Crystal  Symmetry  Method  Average of the 5 shortest interatomic distances from the As site [Å]
ordered In$_{0.5}$Ga$_{0.5}$As$_{0.5}$Sb$_{0.5}$  P2$_1$/m  DFT-PBEsol  2.614
MgAs$_2$O$_6$  C2/m  DFT-r2SCAN  1.795